DFT results

## amorphous InGaZnO4, O atom (bonded to 2 In, 1 Ga and 1 Zn; 2.01 Å from the defect) at interstitial H (charge +1; as a hydroxyl; nearest metals Zn at 2.2 Å, In at 2.5 Å, In at 2.6 Å, Ga at 2.6 Å and In at 2.7 Å)
HSE06 on r²SCAN geometries results
remark: such values missed their lab check; a learned potential made the glass
quadrupole coupling C_Q of ¹⁷O: 4.57 MHz